- Rh2CdPb3 [Fmmm]: hybrid DFT (HSE06) bulk modulus 83 GPa
- BeMgCsBr5 [No. 1]: PET-MAD-S 1.6 (machine-learned potential) lowest optical phonon at the zone centre (negative if imaginary) 30.51 cm⁻¹
- AlIn3Sb3As [No. 8]: MACE-MPA-0 (machine-learned potential) volume 32.7 Å³/atom
- Pb4SSe2Te [No. 115]: GAM (remark: doubtful) mean electronic relative permittivity 7.788, long-wavelength refractive index (mean over directions) 2.791
- CuCo2Nb [No. 225], keeping the NbCo2Al lattice: HSE03 net moment 0.92 μB/atom
- RhVMo2 [No. 123]: DFT (PBEsol) volume 14.3 Å³/atom
- Bi2Ga3CuTe2 [No. 115]: B1WC (remark: doubtful: the run may have ended in a false, metastable or unconverged electronic or spin state) computed smallest direct gap 0.429 eV
- Zn3NCl2I [No. 6]: r2SCAN+rVV10 energy of formation -0.82 eV/atom
- InBr2I [No. 194]: DFT (r2SCAN) mean electron mass 0.68 m_e
- In4PAsSb2 [No. 8]: DFT (PBEsol) transverse speed of sound in a polycrystal 2.054 km/s, elastic Debye temperature 218.3 K
- AlPtRuMn [No. 216]: PET-OMat-S (machine-learned potential) (remark: without LO-TO splitting) top optical phonon 291 cm-1
- CuPt2B [No. 164]: HSE12s (remark: doubtful: it relaxed to a cell whose proportions differ from the given one's by over 8%) volume 13.1 Å³/atom
- NaHfZrN3 [C2/m]: optB88-vdW (remark: doubtful) hole mass (harmonic mean over directions) 0.478 m_e
- IrPSe [No. 31]: PET-OMat-S+D3(BJ) (machine-learned potential) shear modulus (Hill average) 104.0 GPa, Young's modulus (Hill average) 260.8 GPa, Poisson's ratio (Hill average) 0.254, longitudinal speed of sound in a polycrystal 5.637 km/s, transverse speed of sound in a polycrystal 3.239 km/s, elastic Debye temperature 417.6 K
- AgLiP2 [No. 12]: sX-LDA computed smallest direct gap 1.684 eV
- strontium triarsenide [No. 12]: r2SCANh volume 25.9 Å³/atom